Calculated properties

## Co2Si (Pnma), Co and Si on each other's sites, charge: 0
DFT-r2SCAN results
total energy change on exchanging the positions of two nearby atoms: 1.34 eV

## Hg1 Rb1 Sb1 Se3 (001) surface (P21/c), terminated by Sb over Se, from the bulk band edges
r2SCAN+rVV10 results
ionization potential (IP): 4.53 eV

## orthorhombic MnCoGe, dilute Sn dopant
DFT-r2SCAN results
remark: it replaces Ge; with a chemical potential of 0.0 eV for the replaced atom
impurity solution energy relative to its pure element: 1.19 eV

## HoPtIn (P-62m), (10-10) surface, ending in Ho over Pt
DFT-r2SCAN results
surface energy: 1.44 J/m2

## Be1 Cd1 Se2 (Pna21), interstitial hydrogen atom, Δμ at the growth limit of lowest defect ΔHf
r2SCAN with HSE06 band edges results
formation energy for EF in the middle of the band gap: 2.09 eV

## A15 trichromium silicide (110) surface, terminated by Cr over Cr and Cr
DFT-r2SCAN results
work function φ: 4.05 eV
experiment: Cr3Si (phase not stated): work function 3.23 eV (1400 K, thermionic emission)

## FeNi2 (C2/m), (100) surface, ending in FeNi over 2 Ni
DFT-r2SCAN results
work function φ: 4.11 eV

## La2 O6 W1 (Pmn21), ytterbium-on-lanthanum substitution, Wyckoff site 2a, x = 0, y = 0.04, z = 0
DFT-HSE06 results
(+/0) donor level above the valence band: 0.81 eV
(+/0) donor level below the conduction band: 3.53 eV
(0/−) acceptor level above the valence band: 4.24 eV
(0/−) acceptor level below the conduction band: 0.10 eV